Computed values

LaYb2N3 (R-3m)
functional: r2SCAN meta-GGA
crystal density: 9.79 g/cc
ΔE vs. competing phases: 48 meV per atom
cohesive energy E_c: 5.23 eV atom⁻¹
DOS at the Fermi level: 0.30 per eV per atom

MoBr3 (molybdenum tribromide) (R-3c)
functional: r2SCAN+U+rVV10
net spin moment: 0.75 μ_B/atom

Li3MgNi3OsO8 (P2)
functional: r2SCAN+U
formation energy per atom: -1.77 eV atom⁻¹

Re5Os4B (P-6m2)
functional: r2SCAN meta-GGA
volume: 13.6 Å³/atom

Li4NbO5 (P-1)
functional: HSE06 hybrid DFT
volume: 9.4 Å³/atom

NaFe4Sb12 (P2/m)
functional: r2SCAN meta-GGA
volume: 24.6 Å³/atom

Na9Ni7Al12O36 (Amm2)
functional: r2SCAN meta-GGA
remark: the magnetic order is undecided
net spin moment: 0.05 μ_B/atom

Li3Co2Pt7Ga4 (P4/nmm)
functional: DFT (PBEsol)
remark: the magnetic order is undecided
net spin moment: 0.00 μ_B/atom